DFT results

With DFT-r2SCAN, we obtain for dhcp Al (P63/mmc) a density of states within about 0.4 eV of the Fermi level of 0.363 states/eV per atom.
With GW (G₀W₀@r2SCAN), we obtain for the (110) surface of B4CO4 (I-4) (12.1 Å film) a computed band gap of 7.12 eV.
Calculations on Nb substituting for Si (Nb_Si) (site 2 of 4) in 8H-SiC (No. 186) (x_Nb = 4.17%) with DFT-HSE06 yield a computed widest gap near the Fermi level of 2.373 eV and a computed gap between filled and empty levels of 0.000 eV. As measured, undoped SiC (8H, P63mc) has a band gap of 2.86 eV (indirect, exciton gap).
Calculations on Ge substituting for Si (Ge_Si) (9-fold site) in Sc2ZrNi4Si4 (No. 71) (x_Ge = 25%) with AM05 yield a density of states within about 0.4 eV of the Fermi level of 0.516 states/eV per atom.
Calculations on In3GaP2Sb2 (No. 38) with GAM yield a bulk modulus of 42 GPa.
With DFT-PBEsol, we obtain for Y substituting for La (Y_La) (next to 10 Mg and 3 Pd) in Mg4La2PtPd (No. 38) (1 of 6 replaced) a substitution energy of 0.03 eV.
Calculations on a (100)-oriented CaRuSn surface (No. 129) (11.3 Å slab) with DFT-r2SCAN yield a mean distance to the nearest neighbour of 2.737 Å, a distance between the film's outermost nuclei of 9.142 Å and a shortest distance between two atoms of 2.599 Å.
Calculations on As substituting for P (As_P) (4-fold site) in UCuP2 (No. 139) (x_As = 5%) with DFT-r2SCAN yield a density of states within about 0.4 eV of the Fermi level of 0.684 states/eV per atom, a spin polarisation near the Fermi level of 62.57 %, a net spin moment of the cell of 19.95 μB and a largest spin moment on one atom of 1.984 μB.